Calculated properties

CdSn2I6 in C2/m was studied in DFT-HSE06, where its N_v*K* for holes (HSE06) equals 1.3, its m_h* in the lightest direction (HSE06) equals 1.38 m0, its HSE06 hole effective mass along the heaviest direction equals 2.56 m0, its minimum vertical separation between the two highest valence bands near the VBM (HSE06) equals 0.11 eV, its assured hole complexity factor calculated with the HSE06 hybrid functional equals 0.9 and its assured DOS mass m_d* for holes from HSE06 equals 1.65 m0.
Within DFT-r2SCAN, CaCoO2 in R-3m is found to have a largest local moment of 2.59 μB, a net magnetization of 0.00 T and a ferromagnetic stabilization energy relative to the lowest competing magnetic order of -1 meV per magnetic atom.